* Li3Ga2AlO6 [C2/m], (100) surface, 8.6 Å film: DFT (LDA) CBM depth below vacuum 3.38 eV
* SrF2, (110) film, about 8 Å thick: r²SCAN+SOC CBM depth below vacuum 0.54 eV
* AlNbAs2Br2 [Pm], sheet, 1 layer: PBE+D3(BJ) (remark: doubtful) CBM depth below vacuum 4.86 eV
* orthorhombic GeSiO4 [Cmmm], (010)-oriented surface, t_film = 9.2 Å: DFT (PBE) CBM depth below vacuum 5.41 eV
* Al5PAs3Sb [Imm2], (010) surface, 4.1 Å film: DFT (PBEsol) CBM depth below vacuum 3.69 eV
* orthorhombic Nb2AsP [Imm2], (010)-oriented surface, t_film = 3.4 Å: DFT (PBE) CBM depth below vacuum 4.78 eV
* NbVO5 [Cm], (010) surface, 9.3 Å film: hybrid DFT (HSE06) CBM depth below vacuum 4.71 eV
* CdTe, thin film exposing the (10-10) face, ca. 12 Å thick: DFT (PBEsol) CBM depth below vacuum 4.05 eV